DFT results

crystal; space group; system; method; remark; result
GeSb2Se2Te2; #160; 2D slab, 1 layer; r2SCAN+rVV10; doubtful; ionization potential 5.25 eV
KF; #225; (001) facet, 21.2 Å film; DFT-PBE; -; CBM depth below vacuum 0.71 eV